Simulation summary

According to r²SCAN, SnAu₂U (space group R3̄m) (+2.25% uniaxial strain along [1-100]) has a density of electronic states g(E) within roughly 0.4 eV on either side of the Fermi level of 0.528 states/eV per atom and a largest local magnetic moment (spin contribution) of 2.404 μ_B.
According to HISS+SOC, IFCl2 (space group P-1) has an electron effective mass of 0.86 m_e.
At the optB86b-vdW level, Sn₂Mn₂Ba (space group I4/mmm) shows a density of electronic states g(E) within roughly 0.2 eV on either side of the Fermi level of 0.418 states/eV per atom and a largest local magnetic moment (spin contribution) of 3.442 μ_B.
According to SevenNet-l3i5 (machine-learned potential), Y5O (space group R-3m) has a VRH shear modulus G of 14.48 GPa, a Young's modulus E in the Hill approximation of 39.30 GPa, a second-order elastic constant C11 of 69.10 GPa, a second-order elastic constant C12 of 34.07 GPa, a second-order elastic constant C13 of 32.88 GPa and a second-order elastic constant C33 of 75.60 GPa.
According to GGA-PBEsol, La3CeCu2O8 (space group Amm2) has a theoretical energy band gap of 0.00 eV.
At the r²SCAN level, ScPt5Sb (space group P4/mmm) shows a density of electronic states g(E) within roughly 0.2 eV on either side of the Fermi level of 0.152 states/eV per atom.
At the PET-OMat-S (machine-learned potential) level, CrNb₃Zr₂ (space group R3̄m) shows a second-order elastic constant C44 of 38.51 GPa, a ν_H of 0.375, an isotropic aggregate V_P of 5.122 km/s, a transverse wave speed c_T in a polycrystalline solid of 2.293 km/s and an elastic-constant Debye temperature T_D of 288.2 K.
According to r²SCAN, Ga₅In₂P₆Sb (space group R3m) (remark: doubtful: the gap is so narrow that the bands may be inverted) has an electron effective mass of 0.11 m_e.